{"compound": "Ti2Ta2N3", "space_group": "No. 139", "method": "vdW-DF-cx", "remark": "doubtful: it includes the strain energy of another functional's geometry", "formation energy [eV/atom]": -1.7}
{"compound": "Sc2HfZnN", "space_group": "No. 123", "method": "HSE06 hybrid DFT", "density of states within about 0.2 eV of the Fermi level [states/eV per atom]": 0.298}
{"compound": "In3AlAs2Sb2", "space_group": "No. 35", "method": "r2SCAN meta-GGA", "lowest optical phonon at the zone centre (negative if imaginary) [cm⁻¹]": 45.83}
{"compound": "HfSnSe4", "space_group": "No. 10", "method": "rVV10", "volume [Å³/atom]": 27}
{"compound": "CdHg2S3", "space_group": "No. 44", "method": "PET-OMat-S (machine-learned potential)", "lowest optical phonon at the zone centre (negative if imaginary) [cm⁻¹]": 28.15, "mean lattice thermal conductivity at 300 K [W/(m K)]": 1.276, "mean lattice thermal conductivity at 300 K with a single isotope of each element [W/(m K)]": 1.284}
{"compound": "Sn3Si5", "space_group": "R3m", "system": "at 2 GPa", "method": "r2SCAN meta-GGA", "remark": "without LO-TO splitting", "highest zone-center phonon [cm-1]": 478}
{"compound": "SrPdCl6", "space_group": "R-3", "method": "N12", "lowest optical phonon at the zone centre (negative if imaginary) [cm⁻¹]": 73.79, "mean electronic relative permittivity": 4.353, "long-wavelength refractive index (mean over directions)": 2.086}
{"compound": "LiAuO2", "space_group": "No. 12", "method": "HSE06 hybrid DFT", "calculated band gap [eV]": 3.0}